Calculated properties

DFT-PBEsol gives RuWO5 (Amm2) a ΔE_f of -1.62 eV/atom.
WC gives MgTlO6Cl (P312) (remark: doubtful: it includes the strain energy of another functional's geometry) a ΔE_f of -0.39 eV/atom.
DFT-r2SCAN gives AgHgPO4 (Pc) a ΔE_f of -1.35 eV/atom.
MS-PBEl gives ZrZn2Ge (I4/mmm) a ΔE_f of -0.35 eV/atom.
DFT-PBEsol predicts that BaTeBr (Immm) has a ΔE_f of -1.78 eV/atom.
DFT-PBEsol predicts that BaHfV2O8 (P-3m1) has a ΔE_f of -2.91 eV/atom.
DFT-HSE06 gives CaCuAg (Imma) (remark: doubtful: it includes the strain energy of another functional's geometry) a ΔE_f of -0.12 eV/atom.
DFT-PBEsol predicts that Mo4Ir3Pt (Fmm2) has a ΔE_f of -0.36 eV/atom.
DFT-PBEsol gives YTeF (R-3m) a ΔE_f of -2.54 eV/atom.
DFT-PBEsol predicts that YPdGa6 (P4/mmm) has a ΔE_f of -0.46 eV/atom.
TPSS predicts that RbNaMgSe2 (I-4m2) (remark: doubtful: it includes the strain energy of another functional's geometry) has a ΔE_f of -1.21 eV/atom.
DFT-HSE06 predicts that LaCu2Au (P4/mmm) has a ΔE_f of -0.03 eV/atom.